First-principles data

crystal & symmetry & system & method & remark & hole mass (harmonic mean over directions) [m_e] \\
\hline
ordered Si0.5Ge2.5N4 & No. 6 & uniaxial [010] strain of +0.8% & PBE & doubtful & 1.698 \\
ordered SnS0.5Se0.5 & No. 31 & uniaxial [001] strain of +1% & r2SCAN & - & 0.258 \\
PbBi2SnO6 & No. 155 & - & PBEsol & - & 0.346 \\
GaIn2BN4 & No. 8 & at a pressure of 2 GPa & PBE & - & 0.197 \\
BaSrHf2O6 & No. 123 & uniaxial [001] strain of +0.5% & r2SCAN & doubtful & 1.263 \\
Bi2InSbSe6 & - & nanosheet & r2SCAN & - & 0.920 \\
ordered Sn0.25Si0.75O2 & No. 12 & - & PBE+D3(BJ) & - & 1.332 \\
Li2O & No. 224 & - & LDA & - & 1.938 \\
Mg2SnZnO4 & I4mm & - & r2SCAN & doubtful & 1.583 \\
ordered Ge1.5Si1.5N4 & No. 174 & under biaxial strain of +3% in the (0001) plane & GLLB-SC & doubtful & 2.732 \\
Al4As3Sb & Cm & +1% biaxial strain in the (010) plane & r2SCAN+D3(BJ) & - & 0.240 \\
alpha-Ga4GeO8 & - & - & LDA & - & 3.157 \\